Simulation summary

A surface Hf atom (bonded to 6 O, and to O of the adsorbate; 1.8 Å below the adsorbate-free surface's top heavy atom) beside intact adsorbed CO2 on hydroxylated monoclinic HfO2(-111) surface (2.3 terminal OH/nm², 2.3 bridging OH/nm²) (surface coverage 0.76 nm⁻²) was studied in PBEsol ΔSCF on r2SCAN+rVV10 geometries (remark: its lab check passed, but had no case like this; at best metastable, as a reacted form is lower; less sure for a transition metal in a compound), where its ΔEB(Hf 4f7/2) relative to the substrate line equals 0.20 eV.
An In atom (neighbours O at 2.03, 2.05, 2.17, 2.21, 2.31 and 2.47 Å; nearest metal In at 3.07 Å; 4.82 Å from the defect) at an O vacancy (charge +1; the missing O was bonded to 2 In, 1 Ga and 1 Zn; nearest metals Ga at 2.0 Å, Zn at 2.5 Å, In at 2.7 Å, In at 3.1 Å and In at 3.6 Å) in amorphous In-Ga-Zn-O (In:Ga:Zn = 3:2:1) was studied in r2SCAN (remark: not checked against measurements; a learned potential made the glass; it may ionize in a larger cell; this method's Ga and In couplings were 30 to 70% too small in two measured radicals; the isotropic part lacks core polarization; this form is never the stable one in HSE06), where its ¹¹⁵In isotropic hyperfine coupling constant equals 182 MHz, its principal ¹¹⁵In hyperfine coupling constant of least magnitude equals 179 MHz, its ¹¹⁵In A-tensor principal value (middle by absolute value) equals 180 MHz and its largest-magnitude eigenvalue of the In-115 hyperfine matrix equals 186 MHz.